At the B2GP-PLYP-D3(BJ)//ωB97X-D3(BJ) level, dissociative attachment of an electron to an isolated TaF5(py) molecule to give TaF4(py) and an atomic fluorine anion (py: pyridine) (remark: not checked against measurements) shows a minimum energy thermochemically required for the reaction at 0 K of 3.01 eV.
At the r2SCAN+rVV10 level, a free-standing (010) film of 6 cation layers cut from monoclinic (P21/c) HfO2 (2×1 cell, bare) (remark: not checked against measurements) shows a surface energy (mean of both faces) of 1.8 J/m^2, an E_rel (reference: bulk monoclinic P21/c) of 492.0 meV per cation and an absolute difference in E_vac between the top and bottom surfaces of 0.00 eV.
According to CCSD(T)//ωB97X-D3(BJ), the gas-phase dissociative ionization e⁻ + SOF2 → SOF⁺ + F + 2 e⁻ (remark: not checked against measurements) has a minimum energy thermochemically required for the reaction at 0 K of 13.70 eV.
At the transition-state theory on optB88-vdW//r2SCAN+rVV10 level, the reaction [S]* + Ru(tmm)(CO)3 → [S]Ru(tmm)(CO)2* + CO (Ru(tmm)(CO)3 = tricarbonyl(trimethylenemethane)ruthenium) at a full inhibitor layer of butanethiol (bound by BuSH → C4H9* + S* + ½ H2; 2.7 per nm²), less one molecule per cell, on clean tungsten (110) surface (1.48 nm² cell, gas at 10 Pa) (remark: not checked against measurements; a lower path may exist; an upper limit; from a constrained structure, not a true saddle; the top may be a constrained point on the way into the layer; with estimated vibrations) shows a log10 of the forward rate constant from the adsorbed state (s⁻¹) at 250 °C of -14.7.
At the r2SCAN+rVV10 with HSE06 band edges level, molybdenum at an interstitial site in h-boron nitride (space group No. 194) (in the growth that favours it most, with chemical potentials relative to the elements of 0 eV for Mo) (remark: a lower state may be missing; not checked against measurements) shows a defect formation energy at the valence band maximum (q = +1) of 2.30 eV, a defect formation energy at the valence band maximum (q = 0) of 5.01 eV, a defect formation energy at the valence band maximum (q = -1) of 10.51 eV, a defect formation energy at the valence band maximum (q = -2) of 15.78 eV and a defect formation energy with EF halfway between the VBM and CBM of 5.01 eV.
According to r2SCAN with a full core hole, an O atom (neighbours Ga at 1.84 Å (which has 3 O), Zn at 1.95 Å (5 O), Zn at 1.98 Å (5 O); 2.53 Å from the defect) at an O vacancy (charge 0; the missing O was bonded to 1 In, 1 Ga and 2 Zn; nearest metals Ga at 1.5 Å, Zn at 1.7 Å, In at 2.3 Å, Zn at 2.6 Å and Zn at 3.3 Å) in am-InGaZnO4 (1 eV broadening, energy scale calibrated to ZnO's measured peak) (remark: not checked against measurements; a learned potential made the glass) has an oxygen K-edge photoabsorption cross section at peak 1 of 5 of 0.91 Mb, an oxygen K-edge photoabsorption cross section at peak 2 of 5 of 0.90 Mb, a photoabsorption cross-section σ at the 3rd of 5 O K-edge peaks of 0.75 Mb, a σ_peak (O K-edge, peak 4 of 5) of 0.67 Mb and a σ_peak (O K-edge, peak 5 of 5) of 0.40 Mb.
According to r2SCAN, an O atom (bonded to 1 In and 3 Zn; 3.73 Å from the defect) at interstitial H (charge -1; as H on metal; nearest metals Zn at 1.8 Å, In at 1.9 Å, Zn at 2.0 Å, Zn at 3.0 Å and In at 3.1 Å) in amorphous In-Zn oxide (In:Zn = 1:1) (remark: not checked against measurements; a learned potential made the glass; it may ionize in a larger cell; usually not the lowest form at this charge; without the cell's charged background, about 0.2 eV higher per unit of positive charge; with the core hole its sign may differ) has an O 1s binding energy shift without final-state effects, relative to the O average in the defect-free film of -0.46 eV and an initial-state ΔBE(O 1s) vs. the same atom without the defect of -0.06 eV.
According to r2SCAN, HfO2:Mg (3.12 cat%) in the monoclinic P21/c phase with compensating V_O on 1.56% of sites (clamped to the polar phase's (111) plane at +1% biaxial strain, in its own lowest orientation, one quasi-random Hf31MgO63 cell) (remark: not checked against measurements) has a mean static dielectric constant at fixed strain of 18.3, an out-of-plane static permittivity at fixed strain, long axis about 55° and twofold axis about 55° from the film normal, with the normal inside the obtuse monoclinic angle of 20.0, an orientationally averaged ε∞ of 4.64, a minimum principal value of the static relative permittivity tensor at fixed strain of 15.6, an intermediate principal component of the static permittivity tensor (clamped) of 19.0 and a largest principal static dielectric constant at fixed strain of 20.3.
At the r2SCAN-D4/SMD//B3LYP-D4 level, Si-Si scission by OH⁻(aq) (Si model cluster: SiH(SiH3)F-SiH3) (3 further explicit waters, etchant at 1 mol/L, associative path) (remark: this method missed its lab check; in ωB97M-V/SMD it lies below a neighboring minimum, so is no barrier from that side) shows a relative Gibbs free energy of TS1 (Si-O bond forming and 2 H transfers, 25 °C, separated reactants set to zero) of 26.3 kJ/mol and a Gibbs free energy of TS3 (H transfer) relative to the separated reactants at 25 °C of -11.9 kJ/mol.
At the PBEsol ΔSCF on r2SCAN+rVV10 geometries level, a surface Ir atom (bonded to 9 Ir, and to F of the adsorbate; 1.3 Å below the adsorbate-free surface's top heavy atom) beside reacted HF (split into F (on Ir) and H (on O)) on p(2×2)-O/Ir(111) (0.25 ML, fcc hollow) (coverage 0.98 per nm²) (remark: its lab check passed, but had no case like this; other products may be lower) shows an Ir 4f7/2 binding energy (referenced to the Fermi level, calibrated to one measured line) of 60.73 eV and a ΔBE(Ir 4f7/2) vs. the substrate peak of -0.08 eV.
According to r2SCAN molecular dynamics, one impact of a neutral 5 eV Cl atom on clean (111) surface of copper (incident along the normal, aimed at a point 0.1 Å from the highest Cu atom, on a line that passes 0.10 Å from Cu at the top and 1.36 Å from Cu 2.1 Å below the top, slab at 0 K, depths below the host's highest atom, negative above it) (remark: one trajectory, not a mean) has a distance of the incident particle from the nearest target atom 102.3 fs into the simulation of 3.30 Å, a distance of the incident particle from the nearest target atom 142.5 fs into the simulation of 3.05 Å, a distance of the incident particle from the nearest target atom 172.9 fs into the simulation of 2.48 Å, a distance of the incident particle from the nearest target atom 198.4 fs into the simulation of 1.88 Å, a distance of the incident particle from the nearest target atom 242.8 fs into the simulation of 2.69 Å and a distance of the incident particle from the nearest target atom 283 fs into the simulation of 2.43 Å.
At the r2SCAN+rVV10//rev-vdW-DF2 level, SiBrI surface species on a TaSi2(10-12) slab with silicon termination (remark: the same calculation in rev-vdW-DF2 missed its lab check; some starts fell apart, so it may be short-lived) shows a formation energy with HBr(g), SiH4(g), HI(g) and H2(g) as reference species of -2.35 eV.
At the optB88-vdW//rev-vdW-DF2 level, the surface reaction N2H4(ads) → 2 NH2(ads) on Ru(0001) with NH preadsorbed at a coverage of 5.9 nm⁻² (1.02 nm² cell) (remark: not checked against measurements; the layer rearranges into a lower form than its reference) shows a surface reaction energy ΔE, each adsorbate in its own cell of -1.76 eV.
At the ωB97X-D3(BJ) level, gaseous SnH3Cl (name: chlorotrihydridotin) shows a distance between the central Sn atom and a coordinating H atom of 1.694 Å, an interatomic distance d(Sn-Cl) of 2.325 Å, a Cl–Sn–H angle of 106 deg and an angle H-Sn-H of 113 deg.
According to r2SCAN, a Zn atom (bonded to 4 O; 3.92 Å from the defect) at an O vacancy (charge 0; the missing O was bonded to 1 In, 2 Ga and 1 Zn; nearest metals In at 1.4 Å, Ga at 1.8 Å, Zn at 2.5 Å, Ga at 2.5 Å and Ga at 3.5 Å) in amorphous 1:2:1 indium-gallium-zinc oxide (remark: such values missed their lab check; a learned potential made the glass) has a ⁶⁷Zn quadrupole coupling constant (C_Q) of -10.2 MHz and an asymmetry ηQ of the quadrupole coupling tensor of 0.69.
At the binary-encounter-Bethe (BEB) theory on Hartree-Fock orbitals with an ωB97M-V threshold level, gaseous Mo(CO)4(PMe3) (name: tetracarbonyl(trimethylphosphine)molybdenum) (remark: not checked against measurements; Hartree-Fock's electronic state may differ from DFT's) shows a total ionisation cross section σ_ion for 50 eV electrons of 25.7 Å², a total ionisation cross section σ_ion for 70 eV electrons of 27.8 Å², a total ionisation cross section σ_ion for 100 eV electrons of 27.5 Å², a total ionisation cross section σ_ion for 200 eV electrons of 22.5 Å², a total ionisation cross section σ_ion for 500 eV electrons of 13.5 Å² and a total ionisation cross section σ_ion for 1000 eV electrons of 8.27 Å².
At the dielectric-dependent range-separated hybrid r2SCAN level, Na_In point defect in suspended monolayer InSe (remark: a further charge may be stable) shows a stable charge state at midgap Fermi level of 0.00 e, a most positive stable charge state of 2 e and a lowest accessible stable charge state q of -2 e.
At the ωB97M-V//r2SCAN+rVV10 level, CH4 adsorbed on hydroxylated hexagonal La2O3(0001) with 10.0 OH per nm² (coverage 0.83 per nm², intact) (remark: not checked against measurements; one of several forms of this termination; the surface is metastable, as it has a lower form) shows an Ead (negative values indicate attraction to the surface) of -0.23 eV.
According to r2SCAN+rVV10, an unsupported (110) thin film of fluorite-structured CeO2 (Fm-3m) with 4 cation layers (bare) (remark: not checked against measurements; the k-mesh can miss a band edge) has an ionization energy averaged over both surfaces of 5.22 eV, an EA (average of both surfaces) of 3.35 eV and a theoretical band gap (counting any surface states) of 1.9 eV.
At the transition-state theory on r2SCAN+rVV10 level, the reaction Si-N + HF → Si-F + H-N of one molecule with one Si-N bond in hydrogenated amorphous silicon carbonitride (SiCN:H) with 39% H (modelled as Si36N22C28H54) (at one 1.73 Å bond picked as typical, with the attacked Si bonded to 1 H and 3 N, and the leaving N to 3 Si at angles of 100° and 131° to the bond) (remark: not checked against measurements; the glass is a bond-switching model; the attacked bond doesn't fully break; a higher saddle may lie on the way; no tunnelling or back reaction) shows a decadic logarithm of the kinetic prefactor in s⁻¹ with the zero-point vibrational term at 25 °C of 12.5, a lg k at 400 °C (rate constant k in s⁻¹, reactant molecule already beside the bond) of 1.7, a log10 per-bond rate (s⁻¹, equilibrated with 1 bar of gas, 400 °C) of -1.2, a decadic logarithm of the kinetic prefactor in s⁻¹ with the zero-point vibrational term at 400 °C of 12.4, a lg k at 900 °C (rate constant k in s⁻¹, reactant molecule already beside the bond) of 6.2 and a log10 per-bond rate (s⁻¹, equilibrated with 1 bar of gas, 900 °C) of 1.7.
According to PBEsol, wurtzite AlN with 25% Sc on the cation sublattice ((0001) film at -1% biaxial strain, one quasi-random Al36Sc12N48 cell, uniform polarization reversal through the layered hexagonal structure) has a Psp (half the switching charge along c) of 121.9 μC cm⁻².
According to detailed balance with unit sticking on rev-vdW-DF2, atomic Cl surface species on the Si-terminated (111) face of CoSi2 (remark: this method missed its lab check on binding energies) has a lg(k_des/s⁻¹) at T = 200 °C of -19.5, a lg(k_des/s⁻¹) at T = 300 °C of -13.6 and a lg(k_des/s⁻¹) at T = 400 °C of -9.5.
At the CCSD(T)//ωB97X-D3(BJ) level, the gas-phase dissociative ionization e⁻ + HfCl(NH2) → Hf(NH2) + Cl⁺ + 2 e⁻ (remark: not checked against measurements; the spin-orbit correction may lower a closed shell slightly too much) shows a minimum energy thermochemically required for the reaction at 0 K of 18.13 eV.
At the HISS level, the complex formed by a silicon monovacancy and fluorine replacing carbon in 4H-carborundum (space group No. 186) (on the hexagonal site of Si and the quasi-cubic site of C, net spin 1 μB at charge -2 and 0 μB at charge -3, in a metastable form at charge -3) shows a mass-weighted displacement ΔQ between charge states -2 and -3 of 0.98 amu^½ Å and a largest single-atom relaxation between charge states -2 and -3 of 0.10 Å.